{"formula": "Ba2AsSe4", "sg": "No. 11", "xc": "r2SCAN+rVV10", "formation enthalpy [eV/atom]": -1.41}